Computed values

According to a mean-field microkinetic model on optB88-vdW//rev-vdW-DF2 (worse than guessing on published processes), two-step (AB) thermal ALD of W on single-crystal W(110), A = W(CH₃)₆, B = CH₃OH (doses: 10 Pa for 2 s then 100 Pa for 10 s, with 5 s purges) (remark: this model missed its lab check; the model has no sink for the precursor's carbon, so any that stays limits growth; saturation is unsure, as dense layers rebuild the surface; no growth of W, with solid C favoured; that may be false, as this functional puts deposition too far uphill) has a net W GPC at 100 °C of 0.00 atoms/nm², a net W GPC at 200 °C of 0.00 atoms/nm², a net W GPC at 300 °C of 0.00 atoms/nm² and a net W GPC at 400 °C of 0.00 atoms/nm².